Calculated properties

amorphous In-Ga-Zn-O (In:Ga:Zn = 5:1:6), In atom (bonded to 6 O at 2.14 to 2.32 Å), quenched structure 5, no defects; r2SCAN with semicore states (remark: such values missed their lab check, which had only other elements; a learned potential made the glass); ¹¹⁵In nuclear quadrupole coupling constant (C_Q) 165 MHz
HfN in Fm-3m, C in an interstitial position, kick-out configuration with C on the N site, in equilibrium with 1 bar CH4 and 1 bar H2, provided no compound precipitates; r2SCAN+rVV10 on rescaled r2SCAN geometries (remark: not checked against measurements); base-10 logarithm of the solid solubility of carbon at 100 °C in atoms per matrix atom -60.7; base-10 logarithm of the solid solubility of carbon at 400 °C in atoms per matrix atom -31.0; base-10 logarithm of the solid solubility of carbon at 800 °C in atoms per matrix atom -16.9
Mg/Zr co-substituted wurtzite AlN with cation-site fractions of 8.33% Mg and 8.33% Zr, (0001) thin film, in-plane biaxial strain 0%, one Al40Mg4Zr4N48 quasirandom supercell, homogeneous ferroelectric switching along the path through the planar h-BN-like configuration; HSE06 on r2SCAN+rVV10 geometries; computed energy band gap (at the transition state) 2.73 eV
bare amorphous Al2O3, ligand transfer O* + TiF4 → O-TiF3* + F*, which hands F to a top Al atom (originally bonded to 3 O), 1.11 nm² cell; ωB97M-V//r2SCAN+rVV10 (remark: not checked against measurements; one patch of a glass that a learned potential made); energy of adsorption before the reaction step (negative if bound) -2.62 eV
diamond cubic Si in Fd-3m, Zn on Si's site next to interstitial F, net spin 1 μB at charge 0 and 0 μB at charge -1; DD-r2SCAN; acceptor ionization energy (0/1-) 0.43 eV; transition level ε(0/1-) measured down from the CBM 0.72 eV
Ru(C2H4)Cl3(ads) on RuAl(110) with Al/Ru termination; rev-vdW-DF2 (remark: this method missed its lab check); formation energy relative to Ru(s), CH4(g), HCl(g) and H2(g) -1.43 eV
amorphous Ga-Zn-O with Ga:Zn = 5:1, O atom (bonded to 3 Ga and 1 Zn; 3.47 Å from the defect) at interstitial H (charge -1; as H on metal; nearest metals Zn at 1.7 Å, Ga at 1.7 Å, Zn at 2.5 Å, Ga at 2.9 Å and Ga at 3.1 Å); LAK on r2SCAN geometries (remark: such values missed their lab check; a learned potential made the glass; usually not the lowest form at this charge); NQCC C_Q for ¹⁷O 3.31 MHz
amorphous Ga-Zn-O with Ga:Zn = 2:1, O atom (of a hydroxyl; neighbours Ga at 1.85 Å (which has 4 O), Ga at 1.87 Å (4 O); H at 1.053 Å; 1.05 Å from the defect) at interstitial H (charge +1; as a hydroxyl; nearest metals Ga at 2.2 Å, Ga at 2.4 Å, Ga at 2.6 Å, Ga at 3.1 Å and Zn at 3.3 Å), 1 eV smearing, energy calibration from the experimental ZnO peak position; LAK with a full core hole on r2SCAN geometries (remark: not checked against measurements; a learned potential made the glass); oxygen K-edge photoabsorption cross section at peak 1 of 2 0.91 Mb; oxygen K-edge photoabsorption cross section at peak 2 of 2 1.56 Mb
NH3(ads) → NH2(ads) + H(ads) on Mo(321) at a (CH3)3CN precoverage of 3.0 nm⁻², periodic surface cell of 1.67 square nanometres; rev-vdW-DF2 (remark: not checked against measurements; the layer rearranges into a lower form than its reference; the layer has a lower arrangement that the search missed; the search may have missed a lower arrangement of the layer); reaction energy at infinite separation of the adsorbed species -1.37 eV
reaction chd* → cyclo[CH2CHCHCHCHCH]* + H* on Ir(111) precovered with 1.9 (MeCp) per nm², 1.61 nm² cell, chd: 1,3-cyclohexadiene; optB88-vdW//rev-vdW-DF2 (remark: the same calculation in rev-vdW-DF2 missed its lab check on clean surfaces' barriers; any barrier to entering the layer is left out); ETS − E(gas-phase reactant) -1.37 eV
Cu(dmap) adsorbed on Al/Cu-terminated θ-CuAl2(101), dmap: 1-dimethylamino-2-propoxide; rev-vdW-DF2; net charge of the adsorbed species by Bader analysis -1.45 e; Δφ on adsorption at 1.41 nm² per adsorbate -1.01 eV; highest-frequency harmonic mode of the adsorbate 3034 cm⁻¹
Si dangling bond with three N back-bonds plus an added O atom near the interface between Si3N4 and the polar faces of Al0.25Ga0.75N, 1.0 Å from the N-face Al0.25Ga0.75N (000-1) interface (interface 2) into the amorphous Si3N4; HISS (remark: one site in one model; a metastable level in HSE06; a lower structure may be missing; the passivant also bonds to other atoms; the same calculation in HSE06 missed its lab check); thermodynamic charge transition level ε(0/-1) referenced to the Al0.25Ga0.75N valence band maximum 1.55 eV
Ge-doped GaSb (F-43m, 6.25% of Ga sites substituted, 1.1×10²¹ cm⁻³), non-SOC calculation, ordered array of charge-neutral dopants, undoped r2SCAN+rVV10 cell parameters; TASK on r2SCAN geometries (remark: the same calculation in HSE06 missed its lab check); BM shift (undoped host, RBA, same electron density n) 0.775 eV; rigid-band electron optical effective mass of the undoped host at equal carrier density 0.204 m0; unscreened plasma frequency ħω_p (rigid-band model of the undoped host, same electron density) 2.73 eV
the reaction AlCl2I* → AlClI* + Cl* on Al-terminated NiAl(100); harmonic transition-state theory on r2SCAN+rVV10//rev-vdW-DF2 (remark: the same calculation in rev-vdW-DF2 missed its lab check on barriers); log10 of the forward rate constant in s⁻¹ at 200 °C 9.3; log10 of the forward rate constant in s⁻¹ at 300 °C 10.0; log10 of the forward rate constant in s⁻¹ at 400 °C 10.4; log10(k_rev/s⁻¹) at 300 °C, per site at unit coverages 9.4; log10 of the reaction probability per gas-surface collision at 300 °C 0.0
alpha-cristobalite SiO2 (101) surface carrying 4.9 × 10¹⁴ single silanols/cm², band of the bend of OH bonded to Si (mixed with the Si-O stretch of OH bonded to Si; motion of the slab's own bonds; 4 modes per cell) at the reacting site before the step La-O-H* + HfCl4 → La-O-HfCl3* + HCl (earlier: LaCp3 binds at O-H and loses Cp as CpH, then H2O replaces the grafted group's Cp with OH, releasing CpH (twice)), slab model with a cell area of 1.6 nm²; rev-vdW-DF2 (remark: such values missed their lab check in r2SCAN+rVV10; other bonds also changed, which the equation doesn't show); intensity-weighted mean harmonic frequency 942 cm⁻¹
aminated monoclinic HfO2(001) (bridging NH2: 3.8 nm⁻², bridging OH: 3.8 nm⁻²), surface Hf atom (bonded to 5 O and N, and to N of the adsorbate; 1.1 Å below the adsorbate-free surface's top heavy atom) beside intact adsorbed Hf(NMe2)4, coverage = 0.95/nm2; r2SCAN ΔSCF on r2SCAN+rVV10 geometries (remark: its lab check passed, but had no case like this; the surface is metastable, as it has a lower form; at best metastable, as a reacted form is lower; less sure, as electrons probably drifted into a level that the hole pulls down; less sure for a transition metal in a compound); Hf 4f7/2 relative binding energy (substrate line set to zero) -0.09 eV; core-hole screening contribution to the Hf 4f7/2 BE shift relative to the substrate signal -0.05 eV
Si(CH3)3(NH2) + NH3 → Si(CH3)2(NH2)2 + CH4 (gas-phase protonolysis); transition-state theory with Eckart tunneling on PW6B95-D3(BJ)//ωB97X-D3(BJ) (remark: the same calculation in ωB97M-V missed its lab check on rates); log10(k∞/cm³ molecule⁻¹ s⁻¹) at 100 °C -41.1; log10(k∞/cm³ molecule⁻¹ s⁻¹) at 200 °C -35.4; log10(k∞/cm³ molecule⁻¹ s⁻¹) at 300 °C -31.7; log10(k∞/cm³ molecule⁻¹ s⁻¹) at 400 °C -29.0
the reaction CH3I* → CH3* + I* on Sc/Si-terminated ScSi(010) (axes c < a < b); optB88-vdW//rev-vdW-DF2 (remark: not checked against measurements); reaction energy at infinite separation of the adsorbed species -2.42 eV
Be-substituted BP (F-43m, 1.56% Be occupancy on the B site, 6.7×10²⁰ cm⁻³), neutral dopants in a periodic supercell, undoped r2SCAN lattice parameters, without SOC; LAK on r2SCAN geometries (remark: not checked against measurements); hole Fermi energy measured down from the top of the valence band 0.221 eV; EC − EF 1.920 eV
wet etching of the Si-N bond in SiF2-NH of the ring cluster SiF2NH(SiH2NH)3 (silicon nitride model) by HF and H3O⁺, 3 extra explicit H2O, [preassociated etchant] = 1 M, associative mechanism; PBE0-D3(BJ)/SMD//B3LYP-D4 (remark: this method missed its lab check; another path, with a much lower barrier, may be taken instead; ωB97M-V's Si-N barriers are far below those from measured etch rates); overall free-energy barrier ΔG‡ (25 °C, largest climb from the reactants or any earlier minimum) 35.7 kJ mol⁻¹; decadic logarithm of the Eyring–Polanyi rate per bond in s⁻¹ at 25 °C with the pre-formed etchant complex at 1 mol dm⁻³ 6.5
amorphous In-Ga-Zn-O (In:Ga:Zn = 2:1:2), O atom (neighbours Ga at 1.95 Å (which has 5 O), Zn at 1.96 Å (4 O), Zn at 2.00 Å (4 O), In at 2.10 Å (4 O)), pristine structure from quench run 7, 1 eV line broadening, absolute energy scale set by the measured peak of ZnO; LAK with a full core hole on r2SCAN geometries (remark: not checked against measurements; a learned potential made the glass); oxygen K-edge photoabsorption cross section at peak 1 of 2 1.03 Mb; oxygen K-edge photoabsorption cross section at peak 2 of 2 1.24 Mb
aqueous-phase Si–C scission by H3PO4 in the SiF3-CH2SiH3 cluster model of SiC or SiCO, 3 additional explicit water molecules, 1 M etchant, associative mechanism; ωB97M-V/C-PCM//B3LYP-D4 (remark: this method missed its lab check; the change with temperature is unreliable); log10 of the reaction rate per bond in 1/s from the Eyring equation at 80 °C with 1 M etchant -11.2; log10 of the reaction rate per bond in 1/s from the Eyring equation at 160 °C with 1 M etchant -8.8
the fourth transition state in the aqueous oxidation of the Ge-Ge bond of Ge(OH)3-GeH3 (a cluster model of germanium) by peracetic acid with HF, 3 further explicit waters, etchant at 1 mol/L, its parts already together, multistep oxidation; at this point: Ge-O forms, Ge-Ge breaks, O-O breaks and H transfer; ωB97M-V/SMD//B3LYP-D4; Wiberg bond index (WBI) for the Ge-Ge bond to the departing group 0.63; IAO net charge q(Ge) of the central atom 1.44 e; leaving Ge atom charge (IAO) 0.30 e
bare bixbyite In2O3(111), reaction InCl3(CO)* + CO(g) → InCl3(CO)2* at a top In atom (originally bonded to 5 O), 1.78 nm² cell; rev-vdW-DF2//r2SCAN+rVV10 (remark: not checked against measurements; a state may be metastable); ligand uptake energy (negative = exothermic) -0.37 eV